Q: What does DFT (PBE) give for Na6ZnSn2 intermetallic (C2/m)?
A: The formation enthalpy is -0.16 eV/atom.